Simulation summary

Crystal, Space group, Case, experimental value, Theory, Remark, Result
FeCo4, I4/m, "(110) surface, 13.2 Å film", -, r2SCAN meta-GGA, -, E_surf 2.85 J m⁻²
orthorhombic AgCs₃F₄, Immm, "neutral missing Cs atom (VCs) (8-fold site), 32-atom supercell", -, HSE06 hybrid DFT, -, calculated largest Eg near the Fermi energy 3.136 eV; calculated HOMO-LUMO gap 0.018 eV; net spin magnetisation per cell 1 Bohr magnetons; largest on-site spin moment 0.305 Bohr magnetons
orthorhombic Al₂AsGa₂PSb₂, Pmm2, -, -, HSE06 hybrid DFT, -, formation energy -0.37 eV per atom
monoclinic Ge₂Pd₂S₄SeTe, Cm, -, -, DFT-LDA, -, hole effective mass (harmonic mean over directions) 0.995 m_e
rhombohedral C₅TiZr₄, R3̄m, "neutral Ti-on-Zr antisite (TiZr) (site 1 of 2), 30-atom supercell", -, r2SCAN+SOC, -, "near-Fermi-level density of states (DOS, window half-width ≈ 0.4 eV) 0.145 states/eV per atom"
hexagonal S₂Se₆TaW₃, P6̄m2, "neutral S self-interstitial (Sᵢ), relative to the pure elements, supercell of 48 atoms", -, DFT-LDA, doubtful: it includes the strain energy of another functional's geometry, formation energy 0.97 eV
tetragonal Ca₂CuGe₃Ni₄, P4̄m2, "neutral missing Ni atom (VNi) (site 1 of 3), relative to the pure elements, supercell of 30 atoms", -, r2SCAN meta-GGA, -, formation energy 0.90 eV
cubic AuCuSn, F4̄3m, -, -, PET-MAD-S 1.6 (machine-learned potential), -, formation energy -0.01 eV per atom
tetragonal CdHg₂S₄Zn, I4̄2m, "(100) face, 14.3 Å slab", -, DFT (PBEsol), -, E_surf 0.69 J m⁻²
monoclinic F₅KN₂O₂S, P2₁/m, "P atom occupying a S lattice site (PS), 1 in every 4 substituted", -, evGW0@r2SCAN, doubtful, calculated largest Eg near the Fermi energy 4.524 eV
trigonal Mg₂O₄Si, P3̄m1, "In atom occupying a Si lattice site (InSi), dopant: In, 25%", "undoped Mg2O4Si (forsterite, Pnma): band gap = 8.7 eV (300 K, normal-incidence specular reflectance)", r2SCAN meta-GGA, -, calculated largest Eg near the Fermi energy 4.264 eV; calculated HOMO-LUMO gap 0.000 eV
orthorhombic MoP₂, Cmc2₁, "Ag atom occupying a Mo lattice site (AgMo), dopant: Ag, 8.33%", -, TPSS, -, "near-Fermi-level density of states (DOS, window half-width ≈ 0.4 eV) 0.236 states/eV per atom"